Calculated properties

A copper atom occupying a lanthanum lattice site in hexagonal La2O3 [P-3m1, No. 164] (charge +1, spin 1/2, about C1 symmetry, nucleus: La with 7 O at 2.29 to 2.70 Å, 2.68 Å from the atom with the most spin) was studied in DFT-HSE06 (remark: a lower, rearranged state exists; the isotropic part lacks core polarization), where its isotropic part of the ¹³⁹La hyperfine tensor equals -10.9 MHz and its b(¹³⁹La) (A∥ = a_iso + 2b) equals 27.4 MHz.